First-principles data

Compound; Space group; Method; Result
Pb₆Se₃S₂; C2/m; DFT-PBEsol; "arithmetic mean of the Voigt and Reuss shear moduli 16.89 GPa; VRH-averaged elastic modulus E 44.06 GPa; frequency of the highest optical mode at Γ in the computed cell 201.6 cm⁻¹; E_mix (ref. Pb₆S₅ and Pb₆Se₅, both C2/m) 7.155 meV/atom; Voigt-Reuss-Hill Poisson ratio ν_VRH 0.304; speed of sound (longitudinal, polycrystalline) 2.700 km/s"
Sc₃Au₂Pt; P4/mmm; SevenNet-0 (machine-learned potential); "arithmetic mean of the Voigt and Reuss shear moduli 12.46 GPa; VRH-averaged elastic modulus E 36.00 GPa; elastic constant C11 111.5 GPa; elastic constant C12 104.5 GPa; elastic constant C13 103.3 GPa; elastic constant C33 122.0 GPa"
Ni₂Sn; Fd-3m; DFT-HSE06; "arithmetic mean of the Voigt and Reuss shear moduli 41.52 GPa; VRH-averaged elastic modulus E 114.0 GPa; elastic constant C11 175.4 GPa; elastic constant C12 136.4 GPa; elastic constant C44 68.44 GPa; Voigt-Reuss-Hill Poisson ratio ν_VRH 0.373"
Mg2SnGe2O8; C2/m; SevenNet-l3i5 (machine-learned potential); "arithmetic mean of the Voigt and Reuss shear moduli 42.60 GPa; VRH-averaged elastic modulus E 115.7 GPa; frequency of the highest optical mode at Γ in the computed cell 659.5 cm⁻¹; Voigt-Reuss-Hill Poisson ratio ν_VRH 0.357; speed of sound (longitudinal, polycrystalline) 6.217 km/s; polycrystalline transverse sound velocity 2.929 km/s"
CaScAu2Pb2; P-3m1; PET-OMat-S (machine-learned potential); "arithmetic mean of the Voigt and Reuss shear moduli 15.62 GPa; VRH-averaged elastic modulus E 42.20 GPa; elastic constant C11 98.45 GPa; elastic constant C12 47.36 GPa; elastic constant C13 34.77 GPa; elastic constant C33 43.11 GPa"
Ga₂AlBSb₄; I-42m; PET-OMAD-S (machine-learned potential); "arithmetic mean of the Voigt and Reuss shear moduli 30.64 GPa; VRH-averaged elastic modulus E 78.09 GPa; elastic constant C11 87.76 GPa; elastic constant C12 41.20 GPa; elastic constant C13 44.78 GPa; elastic constant C33 82.07 GPa"
KCu₃O₂; P2; MACE-MPA-0 (machine-learned potential); "arithmetic mean of the Voigt and Reuss shear moduli 12.30 GPa; VRH-averaged elastic modulus E 34.02 GPa; Voigt-Reuss-Hill Poisson ratio ν_VRH 0.383; speed of sound (longitudinal, polycrystalline) 3.845 km/s; polycrystalline transverse sound velocity 1.673 km/s; Debye temperature from elastic constants 221.1 K"
V₃WSi₂C₂; P3m1; PET-OMat-S (machine-learned potential); "arithmetic mean of the Voigt and Reuss shear moduli 118.2 GPa; VRH-averaged elastic modulus E 298.3 GPa; elastic constant C11 330.0 GPa; elastic constant C12 119.1 GPa; elastic constant C13 161.7 GPa; elastic constant C33 335.1 GPa"
Cu₂HgGeSe₂Te₂; Fmm2; PET-MAD-S 1.6 (machine-learned potential); "arithmetic mean of the Voigt and Reuss shear moduli 20.91 GPa; VRH-averaged elastic modulus E 55.59 GPa; Voigt-Reuss-Hill Poisson ratio ν_VRH 0.329; speed of sound (longitudinal, polycrystalline) 3.554 km/s; polycrystalline transverse sound velocity 1.794 km/s; Debye temperature from elastic constants 202.2 K"
La4IrZn3; P4/mmm; PET-OMat-S (machine-learned potential); "arithmetic mean of the Voigt and Reuss shear moduli 18.27 GPa; VRH-averaged elastic modulus E 49.36 GPa; elastic constant C11 86.07 GPa; elastic constant C12 38.33 GPa; elastic constant C13 43.38 GPa; elastic constant C33 74.71 GPa"
Cs2K2OIBr; I4mm; DFT-PBEsol; "arithmetic mean of the Voigt and Reuss shear moduli 5.42 GPa; VRH-averaged elastic modulus E 14.13 GPa; elastic constant C11 29.17 GPa; elastic constant C12 10.62 GPa; elastic constant C13 3.79 GPa"
Cs₂HgPbS₄; C2; DFT-PBEsol; "arithmetic mean of the Voigt and Reuss shear moduli 8.50 GPa; VRH-averaged elastic modulus E 22.56 GPa; Voigt-Reuss-Hill Poisson ratio ν_VRH 0.327; speed of sound (longitudinal, polycrystalline) 2.528 km/s; polycrystalline transverse sound velocity 1.283 km/s"